Computed values

[GFN1-xTB (tight binding)] monoclinic ordered Ge0.375Si0.625 (Cm, monoclinic), +1.5% uniaxial deformation along [100], cell otherwise fixed: calculated band gap = 0.3 eV
[HSE06@PBE] InGa2AlS6 (Cm): calculated smallest direct gap = 2.224 eV
[DFT-PBEsol] cubic AlRbO2 (Fd-3m, cubic), using the CsAlO2 cell parameters: mean distance to the nearest neighbour = 2.160 Å, mean distance from the Rb site to its 20 nearest neighbours = 3.426 Å
[rev-vdW-DF2] Pb2CGe (P3m1), at 2 GPa: calculated band gap = 0.0 eV
[MACE-MPA-0 (machine-learned potential)] tetragonal GeScSbSe4 (I-4m2, tetragonal): formation energy = -0.7 eV/atom
[DFT-r2SCAN] HfSSe, ultrathin sheet, biaxially strained in plane by -1%: ionization energy = 6.0 eV
[PW91] tetragonal Rh2LaAs2 (P4/nmm, tetragonal): density of states within about 0.2 eV of the Fermi level = 0.682 states/eV per atom
[DFT-r2SCAN] monoclinic ordered Mg0.6Zn0.4S0.6Se0.4 (Cm, monoclinic): formation energy = -1.3 eV/atom
[MS2] monoclinic Sn4Ge3Si5 (Cm, monoclinic): volume = 27 Å³/atom
[DFT-PBE] beta′-AgZn (Pm-3m), -2.25% biaxial strain in the (001) plane: density of states within about 0.2 eV of the Fermi level = 0.244 states/eV per atom, mean Fermi velocity = 14.65 10⁵ m/s, mean in-plane stress, positive in tension = -0.838 GPa
[DFT-PBE] CsSnClI2 (Pmmm), +1% biaxial strain in the (001) plane: calculated smallest direct gap = 1.697 eV
[DFT-r2SCAN] ScNi2Si2 (I4/mmm), on the lattice of LaNi2Si2: density of states within about 0.2 eV of the Fermi level = 0.612 states/eV per atom